First-principles data

With LDA, we obtain for Zr2BiO2 [I4/mmm] a density of states within about 0.2 eV of the Fermi level of 0.317 states/eV per atom.
With LDA, we obtain for Sn2GeBr6 [P-31m, No. 162] a mean electron mass of 0.33 electron masses.
Calculations on a Mg2Ga(10-10) slab [P-62m, No. 189] (14.0 Å film) with PET-OMat-S (machine-learned potential) yield a surface energy of 0.59 J/m².
With PBEsol+DMFT, we obtain for La2FeSnO6 [R-3, No. 148] (remark: not the ground state) a largest lasting moment of a d shell in the paramagnet of 3.826 μB and a largest instantaneous moment of a d shell of 3.853 μB.
With GGA-PBEsol, we obtain for a neutral Mg vacancy defect (Vac_Mg) in Mg2ZrO4 [Fd-3m, No. 227] (28-atom cell) a net spin moment of the cell of 2 μB and a largest spin moment on one atom of 0.281 μB.
With r²SCAN, we obtain for SrCaYAgSe4 [P2/m] a bulk modulus of 56 GPa.
With PET-OMat-S (machine-learned potential), we obtain for Nb incorporated on the Ta sublattice (Nb_Ta) (next to 5 Se and 1 Te) in Ta2W2Se7Te [Pm, No. 6] (1 in 4) (remark: doubtful: it includes the strain energy of another functional's geometry) a substitution energy of -0.16 eV.
Calculations on a neutral Ta vacancy defect (Vac_Ta) in TaNb2W4Mo [Pmmm, No. 47] (32-atom cell) with r²SCAN yield a mean outward shift of the defect site's first shell of neighbours of -0.071 Å and a largest shift of a host atom of 0.100 Å.
Calculations on an Ir2InO6(11-20) slab [P-31m, No. 162] (5.1 Å film) with HSE yield a net moment of 0.33 μB per atom.
Calculations on PdNi2Se2 [C2/m] with r²SCAN yield a lattice constant a of 11.92 Å, a lattice constant b of 10.49 Å and a lattice constant c of 5.653 Å.
With r²SCAN, we obtain for Sr2TeSe5 [Cmm2, No. 35] a computed band gap of 1.26 eV.
When Al0.2Ga0.8Sb (alloy, F-43m) is measured, the band gap is 0.94 eV (300 K, cast ingot, p-type 8.6e17 to 2.8e18 cm-3, optical). With HSE, we obtain for a Ga4AlSb5(100) slab [I-4m2, No. 119] (6.5 Å film) a computed smallest direct gap of 0.809 eV.
With optB88-vdW, we obtain for a Zr6CuTe2(10-10) slab [P-62m, No. 189] (19.7 Å film) a computed band gap of 0.00 eV.
With r²SCAN, we obtain for the (11-20) surface of Y3Sb2S [P-3m1] (12.5 Å film) a work function of 3.53 eV.
Calculations on W incorporated on the Si sublattice (W_Si) (site 2 of 3) in orthorhombic barium disilicide [Pnma, No. 62] (1 in 16) with EV93 yield a computed gap between filled and empty levels of 0.000 eV.
With HISS, we obtain for a neutral Ti-on-Ni antisite (Ti_Ni) in TiNi2Al [P63/mmc, No. 194] (32-atom cell) a density of states within about 0.4 eV of the Fermi level of 0.389 states/eV per atom.
With r²SCAN, we obtain for BaRhIrSn2 [F222] a volume of 24.2 Å³ per atom.
Calculations on an iron(II) niobate(010) slab [C2/m, No. 12] (3.7 Å film) with SevenNet-0 (machine-learned potential) yield a surface energy of 0.52 J/m².
With r²SCAN, we obtain for Ge on a lattice site (Ge_Au) in gold (1 in 27) a lattice constant a of 4.126 Å, a mean distance from the doped site to its 12 nearest neighbours of 2.908 Å and a change in volume per atom of 0.001 %.
With r²SCAN, we obtain for Hg incorporated on the Al sublattice (Hg_Al) (site 4 of 6) in ScAl3N4 [P3m1, No. 156] (1 in 18) a lattice constant a of 3.215 Å, a lattice constant c of 20.74 Å, a mean distance from the doped site to its 4 nearest neighbours of 2.284 Å and a change in volume per atom of 2.074 %.
With BEEF-vdW, we obtain for Ge substituting for Al in Pt7Al [Fm-3m] (1 in 4) a density of states within about 0.4 eV of the Fermi level of 1.044 states/eV per atom.
Calculations on a ScPd7As2(100) slab [I4/mmm, No. 139] (6.0 Å film) with GGA-PBEsol yield a computed band gap of 0.00 eV.
Calculations on KYTe4 [P4/nbm, No. 125] with HSE yield a bulk modulus of 28 GPa.
Calculations on Ni incorporated on the Cu sublattice (Ni_Cu) in HfCu4Al [F-43m, No. 216] (1 in 16) with r²SCAN yield a substitution energy of -0.69 eV.